DFT results

Tersoff (force field) gives 3C-SiC [F-43m] a bulk modulus of 224 GPa. Experimentally, it has a bulk modulus of 220 GPa (β). DFT-PBEsol gives Ni4RhCoMg2C2 [I4/mmm] a bulk modulus of 203 GPa. rigid-ion Morse (force field) predicts that ordered Sn0.25Si0.5Ge0.25O2 [P-1] has a bulk modulus of 274 GPa. PET-OMAD-S (machine-learned potential) predicts that ordered LiAl0.75Ga0.25C [P-43m] has a bulk modulus of 132 GPa. DFT-PBE predicts that ordered LiCl0.75Br0.25 [R-3m] has a bulk modulus of 30 GPa. PET-OMAD-S (machine-learned potential) gives TiTa2NbC4 [R3m] a bulk modulus of 278 GPa. GFN1-xTB (tight binding) gives SnSi11 [Cm] a bulk modulus of 81 GPa. PET-OMAD-S (machine-learned potential) gives RuLi2Sb2 [Cmcm] a bulk modulus of 44 GPa. DFT-PBEsol gives MgGeAs2 [I-42d] a bulk modulus of 57 GPa. MACE-MPA-0 (machine-learned potential) gives ordered Co2Hf0.5Zr0.5Si0.5Ge1.5 [Amm2] a bulk modulus of 170 GPa. PET-OMat-S (machine-learned potential) predicts that NiPd2Co [Pmmm] has a bulk modulus of 158 GPa. PET-OMAD-S+D3(BJ) (machine-learned potential) predicts that AgYSe2 [P3m1] has a bulk modulus of 66 GPa.